Calculated properties

r²SCAN+rVV10 gives Hf0.5Zr0.5O2 in the tetragonal P42/nmc phase (film constrained in plane to the (011) net of the polar phase, biaxially strained by +1%, own lowest-energy orientation, alloy modeled by one Hf16Zr16O64 SQS) a mean Bader charge on Hf atoms of 2.73 e, a mean Bader charge on Zr atoms of 2.69 e and a mean Bader charge on O atoms of -1.36 e.
r²SCAN+rVV10 gives polar orthorhombic HfO2 (space group Pca2₁) (in-plane lattice fixed to the polar phase's (001) plane at +1% biaxial strain, most stable orientation of this phase) a mean Bader charge on Hf atoms of 2.73 e and a mean Bader charge on O atoms of -1.37 e.